suanite (Mg2B2O5) by DFT-r2SCAN -> formation energy -2.85 eV per atom